First-principles data

Compound & Symmetry & Functional & Calculated least direct gap [eV] & Calculated band gap with spin-orbit coupling [eV] \\
\hline
C22H38Cl2O8P2Pt & P-1 & r2SCAN+rVV10 & 3.31 & 3.16 \\